wurtzite SiGe (+1.2% uniaxial strain along [11-20]) was studied in PBEsol, where its mean transverse strain equals -0.226 %.

Within LDA, antiperovskite La₃PbC is found to have a bulk modulus of 69 GPa.